Formula; Case; Theory; μ_spin(q = +5) [Bohr magnetons]; μ_spin(q = +3) [Bohr magnetons]; μ_spin(q = +2) [Bohr magnetons]; μ_spin(q = +1) [Bohr magnetons]; μ_spin(q = -1) [Bohr magnetons]
m-HfO2; complex formed by interstitial N and substitutional Si on the Hf site (N_i–Si_Hf); DFT-HSE06; 0; 0; 1; 0; 0